First-principles data

α-cristobalite SiO$_2$(101) containing 4.9 Si–H bonds per nm², C atom (in C2H5O2; bonded to 3 H and C) of reacted acetic acid (turned into C2H5O2 (with H from the slab, on Si)), coverage = 0.61/nm2; r2SCAN ΔSCF on r2SCAN+rVV10 geometries (remark: not checked against measurements; other products may be lower); C 1s core-level shift (CLS) from the line of C with bonds to 3 H and to C in gas-phase AcOH: -1.07 eV; C 1s BE shift due to initial-state effects (ref. C bound to 3 H and C in AcOH vapour): -0.25 eV; relaxation contribution to the C 1s chemical shift, referenced to carbon bonded to 3 H and one C in the free AcOH molecule: -0.82 eV
hydroxyl-terminated α-Al$_2$O$_3$(0001) at a bridging OH coverage of 15.3 nm⁻², C atom (in a molecule with no bond to the surface; bonded to 2 H, C and Ru; one of 2 alike) of intact adsorbed (2,4-dimethylpentadienyl)(ethylcyclopentadienyl)ruthenium, coverage = 0.73/nm2; HSE06 ΔSCF on r2SCAN+rVV10 geometries (remark: not checked against measurements); core-level C 1s binding-energy shift (relative to C bonded to 2 H, C and Ru in gaseous Ru(EtCp)(dmpd)): -1.04 eV